DFT results

We ran DFT-r2SCAN on HfO2 in the antipolar Pbca structure with a cation-site Ce doping level of 12.5% (clamped to the polar phase's (001) plane at -2% biaxial strain, in its own lowest orientation, one quasi-random Hf28Ce4O64 cell) (remark: not checked against measurements) and found that its shortest edge of the pseudocubic cell is 4.983 Å, its middle edge of the pseudocubic cell is 5.183 Å and its longest edge of the pseudocubic cell is 5.283 Å.